[r2SCAN] MgZn₆Ga₈ [R3̄]: size of the Zn NMR quadrupolar coupling CQ = 7.90 MHz, frequency of the uppermost Zn NQR line = 2.17 MHz
[r2SCAN] BaAu2ZnSn [I-4m2]: size of the Zn NMR quadrupolar coupling CQ = 9.18 MHz, frequency of the uppermost Zn NQR line = 2.75 MHz, electric field gradient (EFG) Vzz at tin nuclei = -8.97 ×10²¹ V/m², electric field gradient asymmetry η at the tin nucleus = 0.00
[r2SCAN] MgAg₂ZnIn [P3m1]: size of the Zn NMR quadrupolar coupling CQ = 14.3 MHz, frequency of the uppermost Zn NQR line = 4.30 MHz, electric field gradient (EFG) Vzz at indium nuclei = -13.2 ×10²¹ V/m², electric field gradient asymmetry η at the indium nucleus = 0.00, size of the In NMR quadrupolar coupling CQ = 246 MHz, frequency of the uppermost In NQR line = 41.0 MHz
[r2SCAN] ScNi2Au [P4/mmm]: size of the Ni NMR quadrupolar coupling CQ = 9.45 MHz, frequency of the uppermost Ni NQR line = 5.08 MHz
[r2SCAN] LaInO3 [P21/m]: size of the In NMR quadrupolar coupling CQ = 285 MHz, frequency of the uppermost In NQR line = 46.1 MHz
[r2SCAN] Ti₄CuZn [P4/mmm]: size of the Zn NMR quadrupolar coupling CQ = 4.25 MHz, frequency of the uppermost Zn NQR line = 1.27 MHz
[r2SCAN] Pd₇ZnSb₂Te₂ [I4/mmm]: size of the Sb NMR quadrupolar coupling CQ = 253 MHz, frequency of the uppermost Sb NQR line = 75.8 MHz, electric field gradient (EFG) Vzz at tellurium nuclei = -14.6 ×10²¹ V/m², electric field gradient asymmetry η at the tellurium nucleus = 0.00
[r2SCAN] CaMn₂Al₁₀ [Cmcm]: size of the Mn NMR quadrupolar coupling CQ = 9.51 MHz, frequency of the uppermost Mn NQR line = 2.60 MHz
[r2SCAN] Ca₂CoRu₃B₄ [P4̄m2]: size of the Co NMR quadrupolar coupling CQ = 6.80 MHz, frequency of the uppermost Co NQR line = 1.46 MHz
[r2SCAN] CsBe2PH2 [Cmcm]: size of the H NMR quadrupolar coupling CQ = 0.046 MHz, frequency of the uppermost H NQR line = 0.039 MHz
[r2SCAN] Hf₄CoGa [I422]: size of the Co NMR quadrupolar coupling CQ = 22.9 MHz, frequency of the uppermost Co NQR line = 4.90 MHz, electric field gradient (EFG) Vzz at gallium nuclei = 5.10 ×10²¹ V/m², electric field gradient asymmetry η at the gallium nucleus = 0.00, size of the Ga NMR quadrupolar coupling CQ = 21.1 MHz, frequency of the uppermost Ga NQR line = 10.5 MHz
[r2SCAN] RbCuZrSe2S [Cmcm]: size of the Cu NMR quadrupolar coupling CQ = 10.9 MHz, frequency of the uppermost Cu NQR line = 5.88 MHz, electric field gradient (EFG) Vzz at zirconium nuclei = -1.57 ×10²¹ V/m², electric field gradient asymmetry η at the zirconium nucleus = 0.76, size of the Zr NMR quadrupolar coupling CQ = 6.70 MHz, frequency of the uppermost Zr NQR line = 1.84 MHz
[r2SCAN] Y3Mg2Ir2PtZn [Amm2]: size of the Zn NMR quadrupolar coupling CQ = 5.80 MHz, frequency of the uppermost Zn NQR line = 1.74 MHz
[r2SCAN+U] Cs₂ThPu₃O₁₂ [R3̄]: size of the Th NMR quadrupolar coupling CQ = 181 MHz, frequency of the uppermost Th NQR line = 54.3 MHz
[r2SCAN] Hf₄CuGe [I422]: size of the Cu NMR quadrupolar coupling CQ = 1.63 MHz, frequency of the uppermost Cu NQR line = 0.817 MHz, electric field gradient (EFG) Vzz at germanium nuclei = 8.59 ×10²¹ V/m², electric field gradient asymmetry η at the germanium nucleus = 0.00, size of the Ge NMR quadrupolar coupling CQ = 40.7 MHz, frequency of the uppermost Ge NQR line = 6.78 MHz
[r2SCAN] Ba2Pd3ZnGe4 [P-4m2]: size of the Zn NMR quadrupolar coupling CQ = 0.685 MHz, frequency of the uppermost Zn NQR line = 0.206 MHz